Calculated properties

Q: What does DFT-PBEsol give for the (100) facet of tetragonal GaCuSrN (space group No. 129) (slab thickness = 11.2 Å)?
A: The surface energy σ is 1.01 J m-2.

Q: What does DFT-PBEsol give for orthorhombic Ni7Co2Fe3 (space group No. 38)?
A: The cell parameter a is 3.468 Å, the unit-cell parameter b is 14.82 Å and the c is 4.944 Å.

Task: estimate the r2SCAN+D3(BJ)-ATM+SOC result for monoclinic AlGa4AsSb4 (space group No. 8).
Answer: orientationally averaged effective hole mass (harmonic average) 0.065 m_e

Task: estimate the DFT-HSE06 result for the (11-20) facet of rhombohedral Y4N3 (space group No. 166) (slab thickness = 8.6 Å).
Answer: N(E) within ~0.2 eV of E_F 0.521 states/eV per atom

Task: estimate the vdW-DF3-opt1 result for tetragonal Ga10NiLa2 (space group No. 139).
Answer: N(E) within ~0.4 eV of E_F 0.286 states/eV per atom

Task: estimate the optPBE-vdW result for silicon on the bismuth site (next to 6 Cu) in trigonal Bi2Sn4Cu5Au (space group No. 156) (substituted fraction x = 1/6).
Answer: N(E) within ~0.4 eV of E_F 0.412 states/eV per atom

Q: What does DD-r2SCANH give for cubic silver tetracyanoborate (space group No. 215)?
A: The calculated maximum gap around the Fermi energy is 8.806 eV and the calculated E_gap (HOMO-LUMO) is 8.806 eV.

Task: estimate the DFT-HSE06 result for the (11-20) facet of trigonal ordered Sn0.5Ge1.5C (space group No. 156) (slab thickness = 5.4 Å).
Answer: work function Φ 4.56 eV

Q: What does DFT-PBEsol give for orthorhombic Cu2SiSe3 (space group No. 36)?
A: The orientationally averaged effective hole mass (harmonic average) is 0.597 m_e, the G_H is 30.86 GPa, the VRH-averaged elastic modulus E is 81.47 GPa, the Hill-averaged Poisson ratio is 0.320 and the polycrystalline longitudinal sound velocity is 4.663 km s⁻¹.

Q: What does WC give for nickel on the manganese site in full-Heusler GaMnCo2 (substituted fraction x = 1/8)?
A: The N(E) within ~0.4 eV of E_F is 0.702 states/eV per atom, the spin polarization near the Fermi level is 44.84 %, the total spin moment m_s of the cell is 31.28 μB and the maximum site-projected spin moment is 2.620 μB.

Q: What does DFT-r2SCAN give for the (110) facet of orthorhombic SnSi2Ge3 (space group No. 36) (hydrogen-terminated film, 7.9 Å thick)?
A: The CBM depth below vacuum is 3.16 eV.

Q: What does DFT-HSE06 give for a (101) film of CuInSn (about 11 Å thick ({111} on the underlying cubic axes), with Bi for the outermost In) (remark: doubtful)?
A: The N(E) within ~0.2 eV of E_F is 0.366 states/eV per atom.

Task: estimate the SevenNet-l3i5 (machine-learned potential) result for orthorhombic PdLaMg2 (space group No. 63).
Answer: bulk modulus B 52 GPa

Task: estimate the optB86b-vdW result for indium on the silver site (site 1 of 2) in tetragonal Ag3Au12Mn (space group No. 123) (substituted fraction x = 1/6).
Answer: N(E) within ~0.4 eV of E_F 0.335 states/eV per atom, spin polarization near the Fermi level -12.79 %, total spin moment m_s of the cell 8.843 μB and maximum site-projected spin moment 4.004 μB

Task: estimate the HISS+SOC result for a two-dimensional crystal of tetragonal ZnSr2O2I2 (space group No. 139) (3 layers thick).
Answer: calculated minimum direct band gap 4.347 eV and orientationally averaged effective hole mass (harmonic average) 0.455 m_e

Q: What does DFT-HSE06 give for aluminum on the carbon site in hexagonal RhBa3C3N3 (space group No. 176) (substituted fraction x = 1/12) (remark: doubtful)?
A: The calculated maximum gap around the Fermi energy is 0.788 eV and the total spin moment m_s of the cell is 1 μB.